{"compound": "cubic yttrium sesquioxide", "system": "Ca atom occupying an Y lattice site next to interstitial H (Ca_{Y}–H_{i}), charge 0, C1 symmetry, local vibrational mode: the 2nd highest of 3, a bend or wag of H across its bond to O", "method": "PBEsol at r2SCAN's lattice", "harmonic frequency ω [1/cm]": 959}
{"compound": "wurtzite gallium mononitride", "space_group": "P6_3mc, no. 186", "system": "Mo interstitial migration, path: the lowest for long-range travel within one plane, charge +2", "method": "PBEsol", "remark": "not checked against measurements", "Em [eV]": 1.28}
{"compound": "H-terminated diamond(100)-(2×1) with one H per dimer atom", "system": "etch step (*C)2(*CH)CH + H(g) → (*C)2CH2 + *CH• (H• breaking the C-C dimer bond), A = 1.01 nm² per surface cell", "method": "ωB97M-V//r2SCAN+rVV10", "remark": "r2SCAN+rVV10 missed its lab check on barriers; its electronic state is in doubt; semilocal DFT tends to lower or remove radicals' barriers", "activation energy from the adsorbed state [eV]": 1.67, "overall activation barrier (maximum energy increase from any state to a subsequent one) [eV]": 1.74}
{"compound": "BCl3 on a fluorinated monoclinic ZrO2(001) slab with 7.5 F in bridging sites per nm²", "system": "not dissociated, surface concentration 0.93E14 cm-2", "method": "RPBE-D3//r2SCAN+rVV10", "remark": "not checked against measurements; partly dissociated, with a bond stretched by over 18%", "adsorption energy E_ads (negative = exothermic) [eV]": -0.82}
{"compound": "TiO2 in the anatase structure with 1 Ti vacancy accompanying 4 Ti-site Sb per 16 formula units", "system": "most stable arrangement identified, P1 cell fully relaxed at 0 GPa", "method": "PBEsol", "remark": "not checked against measurements", "frequency of the lowest optical mode at Γ in the 47-atom cell without LO-TO splitting [1/cm]": 64, "maximum optical phonon frequency at Γ (47-atom cell, LO–TO splitting neglected) [1/cm]": 931}
{"compound": "bixbyite diindium trioxide", "space_group": "Ia-3, no. 206", "system": "Au atom occupying an In lattice site (AuIn), In(S6) site, q = +2", "method": "HSE06 (partly with r2SCAN force constants) + T-matrix", "remark": "not checked against measurements; the defect's scattering is probably a little low; a charged defect's resonance can depend on the cell's size", "lowest phonon resonance frequency (sharp or broad resonance) in the scattering phase shifts [THz]": 3.8}
{"compound": "hydroxylated (-111) surface of monoclinic HfO2 (2.3 terminal OH/nm², 2.3 bridging OH/nm², 2.3 H2O/nm²)", "system": "C atom (bonded to H and 2 O) of intact adsorbed HCOOH, adsorbed at an areal density of 0.76/nm²", "method": "r2SCAN ΔSCF on r2SCAN+rVV10 geometries", "remark": "its lab check passed, but had no case like this; at best metastable, as a reacted form is lower; less sure, as electrons probably drifted into a level that the hole pulls down", "BE(C 1s) relative to E_vac of the surface prior to adsorption (single-line experimental calibration) [eV]": 294.00}
{"compound": "one Ti atom on free-standing pristine monolayer 1H-WSe2, at 4% biaxial tension", "method": "rev-vdW-DF2 on r2SCAN+rVV10 geometries", "remark": "the same calculation in r2SCAN+rVV10 missed its lab check; may not be converged", "energy at the penetration transition state, referenced to the free atom [eV]": -2.05}